DFT results

r²SCAN+rVV10 predicts that the reaction Ba* + CO(g) → Ba(CO)* at a top Ba atom (originally bonded to 7 F) on (111) facet of BaF₂ (A = 1.48 nm² per surface cell) (remark: not checked against measurements) has a ΔE_uptake of the ligand of -0.19 eV.

HSE06-D3(BJ)//r²SCAN+rVV10 gives the reaction Hf* + 4 F* + 3 Hacnac(g) → Hf vacancy + HfF(acnac)3(g) + 3 HF(g) (acnac = 4-iminopent-2-en-2-olate) at a top Hf atom (originally bonded to 6 F; already out on the surface, 6.3 Å from its lattice site) on fluorinated (1̄11) surface of monoclinic HfO₂ with 18.3 F atoms per nm² (on a reconstructed surface, cell area 1.31 nm²) (remark: r2SCAN+rVV10 missed its lab check on which materials etch; the surface has many rebuilt forms, and lower ones may exist; the surface is metastable, as it has a lower form) an overall reaction energy per removed atom of 2.72 eV.